Calculated properties

[PET-OMAD-S (machine-learned potential)] D022 tantalum trialuminide, -2.4% biaxial strain in the (110) plane (remark: without LO-TO splitting): top zone-centre optical mode = 390 cm-1
[MACE-MPA-0 (machine-learned potential)] hexagonal Ta2MoN3 [P-6] (remark: without LO-TO splitting): top zone-centre optical mode = 467 cm-1
[PET-OMAD-S (machine-learned potential)] KLaS2 [R-3m], +4.5% biaxial strain in the (0001) plane (remark: without LO-TO splitting): top zone-centre optical mode = 190 cm-1
[DFT (PBEsol)] laurite (ruthenium disulfide) (remark: without LO-TO splitting): top zone-centre optical mode = 438 cm-1
[DFT (PBEsol)] rhombohedral Al2NP [R-3m] (remark: without LO-TO splitting): top zone-centre optical mode = 491 cm-1
[DFT (PBEsol)] L12 LaTl3 (remark: without LO-TO splitting): top zone-centre optical mode = 114 cm-1
[DFT (PBEsol)] trigonal AlBN2 [P3m1] (remark: without LO-TO splitting): top zone-centre optical mode = 1020 cm-1
[DFT (PBEsol)] orthorhombic Sr2Sn [Pnma] (remark: without LO-TO splitting): top zone-centre optical mode = 140 cm-1